Calculated properties

formula & space group & case & method & remark & result \\
\hline
LaYSc$_{2}$Zn$_{2}$In$_{2}$ & P$\bar{4}$m2, no. 115 & - & r2SCAN+SOC & - & formation energy per atom -0.41 eV per atom \\
zircon-type BiVO$_{4}$ & - & substitutional phosphorus impurity at the oxygen site (P$_{O}$), 1 of 24 replaced & GGA-PBEsol & - & total magnetization of the cell 1 μ_B; largest single-site spin moment (m$_{max}$) 0.384 μ_B \\
FeNbF$_{6}$ & Fm$\bar{3}$m, no. 225 & neutral vacant iron site (Va$_{Fe}$), cell size N$_{atoms}$ = 32 & GGA-PBEsol & - & average DOS within approximately ±0.4 eV of the Fermi level 0.427 states/eV per atom; DOS spin polarization near E$_{F}$ -95.19 %; total magnetization of the cell 10 μ_B; largest single-site spin moment (m$_{max}$) 3.478 μ_B \\
KMgSbCl$_{6}$ & P312, no. 149 & - & GGA-PBEsol & - & frequency of the lowest Γ-point optical mode (negative values denote imaginary frequencies) 32.15 cm⁻¹ \\
Zr4RuPd & P4/mmm & neutral Zr vacancy (13-fold site), 24-atom cell & rVV10 & - & average DOS within approximately ±0.4 eV of the Fermi level 1.032 states/eV per atom \\
Ti$_{3}$RhPt$_{2}$ & P4/mmm, no. 123 & (101) face, film 10.9 angstroms in thickness & WC & - & average DOS within approximately ±0.2 eV of the Fermi level 1.174 states/eV per atom \\
Y2CrMnO6 & P21/c & (010) surface, 5.6 Å film & r²SCAN & not the ground state & surface energy γ 1.39 J m-2 \\
Hf$_{3}$Ru$_{2}$Pd & P4/mmm, no. 123 & (101) face, film 12.1 angstroms in thickness & HSE & - & average DOS within approximately ±0.2 eV of the Fermi level 0.471 states/eV per atom \\
Sc$_{6}$SeS$_{5}$ & C2/m, no. 12 & substitutional phosphorus impurity at the sulfur site (P$_{S}$) (site 2 of 3), 1 of 20 replaced & r²SCAN & - & ΔE$_{sub}$ 0.56 eV \\
ilmenite-type ZnTiO3 & R-3 & Ni substituting for Zn, 12.5% Ni & HSE & - & lattice constant a 5.062 Å; c 13.89 Å; average bond length at the dopant site (6 nearest neighbors) 2.095 Å; relative change in mean atomic volume -0.343 % \\
Co$_{4}$NiIn$_{5}$ & P4/mmm, no. 123 & (110) face, film 4.4 angstroms in thickness & HSE & - & magnetic moment 0.75 Bohr magnetons per atom \\
Zr$_{6}$MnZn$_{5}$ & Immm, no. 71 & - & SevenNet-0 (machine-learned potential) & - & mean atomic volume 18.4 A^3/atom \\
Ti$_{2}$Se & C2/m, no. 12 & (100) face, film 20.6 angstroms in thickness & r²SCAN & - & average DOS within approximately ±0.2 eV of the Fermi level 0.890 states/eV per atom \\
Pd$_{12}$Al$_{3}$Cd & Im$\bar{3}$m, no. 229 & - & r²SCAN & doubtful: the cell and its end members may not have kept one structure & excess enthalpy over a mechanical mixture of Pm$\bar{3}$m Pd$_{3}$Cd and Pm$\bar{3}$m Pd$_{3}$Al 5.966 meV per atom \\
TaRh$_{6}$Pt$_{5}$ & Cmmm, no. 65 & - & MACE-MPA-0 (machine-learned potential) & - & shear modulus (VRH average) 112.5 GPa; E$_{VRH}$ 296.1 GPa; Poisson's ratio (Voigt–Reuss–Hill average) 0.316; polycrystalline longitudinal sound velocity 5.057 km/s; isotropic aggregate V$_{S}$ 2.622 km/s; θ$_{D}$ from the mean sound velocity 354.3 K \\
BaLaNO & Pca2$_{1}$, no. 29 & - & GGA-PBEsol & - & frequency of the lowest Γ-point optical mode (negative values denote imaginary frequencies) 41.04 cm⁻¹ \\